DFT results

| Crystal | Symmetry | System | Method | Remark | Formation enthalpy [eV] |
|---|---|---|---|---|---|
| ordered Sn0.5Ge0.5Se2 | Pc | neutral vacant Se site (Va_Se) (site 3 of 4), pure-element reservoirs, 36-atom supercell | MS-B86bl | doubtful: it includes the strain energy of another functional's geometry | 0.97 |
| lanthanum cadmium aluminum sulfide La3CdAlS7 | P6_3 | neutral vacant S site (Va_S) (site 2 of 3), pure-element reservoirs, 24-atom supercell | r²SCAN+SOC | doubtful: it includes the strain energy of another functional's geometry | 3.02 |